r²SCAN predicts that AcNpPO2 (No. 63) has a magnitude of the spin contribution to the neptunium magnetic moment in the presence of SOC of 2.25 μ_B and a total spin mag. moment incl. SO coupling of 2.85 μB per formula unit.
r²SCAN+rVV10 gives Rb3Bi3UTe8 (R-3m) a magnitude of the spin contribution to the uranium magnetic moment in the presence of SOC of 1.97 μ_B.